DFT results

1. YZn2Ge2 (space group Cmcm), (001) surface, 7.9 Å film: r²SCAN surface energy per unit area 1.04 J/m2
2. Pt$_{2}$TiMgSr (100) (space group I$\bar{4}$m2), 8.5 Å film: HSE06 (remark: doubtful: it includes the strain energy of another functional's geometry) surface energy per unit area 1.15 J/m2
3. Pb$_{2}$SO$_{4}$F$_{2}$ (001) (space group C2/c), 16.4 Å film: MS0 (remark: doubtful: it includes the strain energy of another functional's geometry) surface energy per unit area 0.29 J/m2
4. AlAgAu$_{4}$Mg$_{2}$ (11$\bar{2}$0) (space group R$\bar{3}$m), 11.4 Å film: HSEsol (remark: doubtful: it includes the strain energy of another functional's geometry) surface energy per unit area 1.05 J/m2
5. AlGaPt$_{2}$Sr (100) (space group I$\bar{4}$m2), 10.5 Å film: r²SCAN surface energy per unit area 1.13 J/m2
6. InSrBa$_{2}$ (110) (space group I$\bar{4}$), 10.0 Å film: PET-OMat-S (machine-learned potential) surface energy per unit area 0.30 J/m2
7. Ga$_{2}$S$_{2}$Te (010) (space group Cc), 6.9 Å film: r²SCAN surface energy per unit area 0.54 J/m2
8. TaNiP (space group Pnma), (100) surface, 12.1 Å film: HISS (remark: doubtful: it includes the strain energy of another functional's geometry) surface energy per unit area 2.88 J/m2
9. CuNiCa$_{2}$ (11$\bar{2}$0) (space group R3m), 6.1 Å film: r²SCAN surface energy per unit area 0.90 J/m2
10. V4MnAl (space group P4/mmm), (110) surface, 4.2 Å film: r2SCAN+rVV10 surface energy per unit area 2.73 J/m2
11. CdZn4S2Se3 (space group R3m), (11-20) surface, 6.0 Å film: LDA (remark: doubtful: it includes the strain energy of another functional's geometry) surface energy per unit area 0.55 J/m2
12. Ga2AlB2P5 (space group Cm), (010) surface, 3.5 Å film: HSE06 surface energy per unit area 0.70 J/m2
13. Co$_{4}$Rh$_{2}$Ir (100) (space group C2/m), 8.5 Å film: HSE06 (remark: doubtful: it includes the strain energy of another functional's geometry) surface energy per unit area 1.92 J/m2
14. IrSbP (001) (space group P2$_{1}$/c), 11.5 Å film: r²SCAN surface energy per unit area 1.36 J/m2
15. UWC2 (space group Pnma), (100) surface, 11.2 Å film: PBEsol surface energy per unit area 3.76 J/m2
16. Ga$_{2}$Zn$_{2}$Y (100) (space group I4/mmm), 6.1 Å film: r²SCAN (remark: doubtful: the cells may differ in a second way, such as a distortion that only some of them made, so their differences needn't come from the stated change) surface energy per unit area 1.18 J/m2
17. GaIn$_{2}$Sr$_{4}$ (10$\bar{1}$1) (space group R$\bar{3}$m), 9.5 Å film: r2SCAN+D4 surface energy per unit area 0.70 J/m2
18. Mg2Cd2HgTe5 (space group Imm2), (100) surface, 9.2 Å film: r2SCAN+SOC (remark: doubtful: it includes the strain energy of another functional's geometry) surface energy per unit area 0.28 J/m2
19. CsO$_{3}$Cl (11$\bar{2}$0) (space group R3m), 6.3 Å film: AM05 surface energy per unit area 0.13 J/m2
20. SnPdZr (11$\bar{2}$0) (space group P6$_{3}$/mmc), 9.3 Å film: PBEsol surface energy per unit area 1.51 J/m2
21. CrRu2 (space group Pnma), (100) surface, 7.7 Å film: rev-vdW-DF2 (remark: doubtful: it includes the strain energy of another functional's geometry) surface energy per unit area 3.33 J/m2
22. CuNi$_{2}$ (001) (space group I4$_{1}$/amd), 15.7 Å film: PET-OMat-S (machine-learned potential) surface energy per unit area 2.05 J/m2
23. NiMoB$_{2}$ (001) (space group Pnma), 4.5 Å film: MACE-MPA-0 (machine-learned potential) surface energy per unit area 2.39 J/m2
24. double perovskite IrZnLa$_{2}$O$_{6}$ (010), 11.5 Å film: r²SCAN surface energy per unit area 1.37 J/m2